Formula, Symmetry, Case, Theory, Remark, Result
Si32C16O48H32 model of organosilicate glass (SiCOH) in which one bridge in four is CH2, -, "one CO2 molecule, lowest-energy site in one cell, centered 2.76 Å from the nearest atom of the pristine glass, shortest contact O–H 2.62 Å", r2SCAN+rVV10, not checked against measurements; the glass is a bond-switching model, "dissolution energy (referenced to the free gas, negative if favorable) -0.48 eV; vibrational zero-point contribution to the solution energy E_sol 0.02 eV"
an extra La atom in hydrogenated amorphous silicon carbide (SiC:H) with 42% H, -, "charge +1, Fermi level at mid-gap, mean over cells' lowest sites", r2SCAN+rVV10 on r2SCAN geometries, not checked against measurements; the glass is a bond-switching model, formation energy in the La-rich limit (bulk La reference) 0.07 eV; formation energy with μ_La set to the energy of an isolated La atom -4.15 eV
"hydrogenated amorphous silicon carbide (a-SiC:H, 42 at.% H, Si40C44H60 cell)", -, "one Ne atom, lowest-energy site in one cell, centered 2.33 Å from the nearest atom of the pristine glass, shortest contact Ne–H 2.38 Å", rev-vdW-DF2 on r2SCAN+rVV10 geometries, not checked against measurements; the glass is a bond-switching model, "dissolution energy (referenced to the free gas, negative if favorable) -0.02 eV"
single Sb impurity atom in fluorosilicate glass (FSG) (SiOF) with 7% F, -, "net charge +1, Fermi energy at midgap, cell average over ground-state sites", DD-PBE0 on r2SCAN geometries, not checked against measurements; the glass is a bond-switching model, formation energy with μ_Sb set to the energy of an isolated Sb atom 0.21 eV
a-SiBCN containing 8 at.% H (Si28B24N54C8H10 cell), -, "one CO molecule, lowest-energy site in one cell, centered 3.14 Å from the nearest atom of the pristine glass, shortest contact O–H 2.79 Å", r2SCAN on r2SCAN+rVV10 geometries, "not checked against measurements; the glass is a bond-switching model; for the intact gas, which may also react with the glass", "dissolution energy (referenced to the free gas, negative if favorable) -0.17 eV"
NiSi, Pnma, "Pd on Ni's site, rich limits set by the pure elements or spontaneous vacancies, ignoring other compounds", RPBE on r2SCAN geometries, not checked against measurements, "Pd impurity formation energy in the Ni-rich limit, referenced to bulk Pd 0.18 eV; Pd impurity formation energy in the Si-rich limit, referenced to bulk Pd -0.74 eV"
hexagonal TaSi2, P6_222, "Cu replacing Ta (CuTa), rich limits from the elemental reference phases or the onset of spontaneous vacancy formation, neglecting secondary compound phases", optB86b-vdW on r2SCAN geometries, not checked against measurements, "Cu impurity formation energy in the Ta-rich limit, referenced to bulk Cu 3.06 eV; Cu impurity formation energy in the Si-rich limit, referenced to bulk Cu 1.70 eV"
Rh atom inserted into amorphous Ru50Ta50, -, "inserted into the largest voids, then relaxed, average over sites", r2SCAN, not checked against measurements; a learned potential made the glass, formation energy in the Rh-rich limit (bulk Rh reference) -0.17 eV
an extra Ru atom in amorphous HfO2, -, "charge 0, mean over cells' lowest sites", r2SCAN+rVV10 on r2SCAN geometries, not checked against measurements; a learned potential made the glass, formation energy in the Ru-rich limit (bulk Ru reference) 2.87 eV; formation energy with μ_Ru set to the energy of an isolated Ru atom -3.80 eV
Na atom inserted into amorphous TiO2, -, "net charge +1, Fermi energy at midgap, cell average over ground-state sites", r2SCAN, not checked against measurements; a learned potential made the glass, formation energy in the Na-rich limit (bulk Na reference) -3.38 eV; formation energy with μ_Na set to the energy of an isolated Na atom -4.46 eV
borophosphosilicate glass with a 3:2:14 molar ratio of boron to phosphorus to silicon (model composition Si28B6P4O75), -, "one Xe atom, lowest-energy site in one cell, centered 2.95 Å from the nearest atom of the pristine glass, shortest contact Xe–O 3.20 Å", r2SCAN+rVV10, not checked against measurements; the glass is a bond-switching model, "dissolution energy (referenced to the free gas, negative if favorable) -0.13 eV; vibrational zero-point contribution to the solution energy E_sol 0.01 eV"
hexagonal WC, P-6m2, Mn replacing W (MnW), RPBE on r2SCAN geometries, not checked against measurements, solution energy of Mn relative to bulk Mn and bulk W 1.10 eV
hexagonal Zr, P6_3/mmc, substitutional Co atom (CoZr), optB86b-vdW on r2SCAN geometries, not checked against measurements, Co defect formation energy (reference: elemental bulk Co) 0.87 eV
organosilicate glass (SiCOH) with two methyl groups to three Si (modelled as Si27C18O45H54), -, "one CH4 molecule, at one cell's lowest site, centred 1.04 Å from the nearest atom of the undisturbed glass, closest contact H to H 2.46 Å", r2SCAN on r2SCAN+rVV10 geometries, not checked against measurements; the glass is a bond-switching model, "dissolution energy (referenced to the free gas, negative if favorable) -0.02 eV"
single Rh impurity atom in fluorosilicate glass (FSG) (SiOF) with 7% F, -, "net charge +3, Fermi energy at midgap, cell average over ground-state sites", DD-PBE0 on r2SCAN geometries, not checked against measurements; the glass is a bond-switching model, formation energy with μ_Rh set to the energy of an isolated Rh atom 5.61 eV
tetragonal TaTiN2, I4_1/amd, "Ru interstitial (Ru_i), ordered alloy", optB86b-vdW on r2SCAN geometries, not checked against measurements, Ru defect formation energy (reference: elemental bulk Ru) 8.10 eV
amorphous HfO2, -, "one Ne atom, at one cell's lowest site, centred 2.29 Å from the nearest atom of the undisturbed glass, closest contact Ne to O 2.43 Å", rev-vdW-DF2 on r2SCAN+rVV10 geometries, not checked against measurements; a learned potential made the glass, "dissolution energy (referenced to the free gas, negative if favorable) 0.51 eV"
an extra Cu atom in amorphous Al3O3N, -, "charge -1, Fermi level at mid-gap, mean over cells' lowest sites", r2SCAN, not checked against measurements; a learned potential made the glass, formation energy in the Cu-rich limit (bulk Cu reference) 3.52 eV; formation energy with μ_Cu set to the energy of an isolated Cu atom -0.37 eV
Mo atom inserted into amorphous HfAl2O5, -, "net charge +4, Fermi energy at midgap, cell average over ground-state sites", r2SCAN+rVV10 on r2SCAN geometries, not checked against measurements; a learned potential made the glass; the glass settled further in some cells, formation energy in the Mo-rich limit (bulk Mo reference) 2.66 eV; formation energy with μ_Mo set to the energy of an isolated Mo atom -3.33 eV
Ru atom inserted into amorphous Al2SiO5, -, "net charge -1, Fermi energy at midgap, cell average over ground-state sites", r2SCAN, not checked against measurements; a learned potential made the glass, formation energy in the Ru-rich limit (bulk Ru reference) 4.80 eV; formation energy with μ_Ru set to the energy of an isolated Ru atom -1.47 eV
cubic Ni3Si, Pm-3m, "C at a vacancy trap on the Ni sublattice, C coordinated by 5 Ni, vacancy formation energy included, C from CH4 releasing H2, removed Ni referenced to elemental Ni", PBEsol on rescaled r2SCAN geometries, not checked against measurements, solution energy without ZPE correction 3.91 eV; impurity solution energy after r2SCAN zero-point correction 3.39 eV
cubic TiC, Fm-3m, Co replacing Ti (CoTi), RPBE on r2SCAN geometries, not checked against measurements, solution energy of Co relative to bulk Co and bulk Ti 4.08 eV
Rh atom inserted into amorphous Ni55W45, -, "inserted into the largest voids, then relaxed, average over sites", r2SCAN, not checked against measurements; a learned potential made the glass, formation energy in the Rh-rich limit (bulk Rh reference) -0.27 eV
single Cu atom inserted into an organosilicate glass network (SiCOH) with a 2:3 ratio of methyl groups to Si atoms, -, "net charge +1, Fermi energy at midgap, cell average over ground-state sites", PBEsol on r2SCAN geometries, not checked against measurements; the glass is a bond-switching model, formation energy in the Cu-rich limit (bulk Cu reference) 2.34 eV; formation energy with μ_Cu set to the energy of an isolated Cu atom -1.73 eV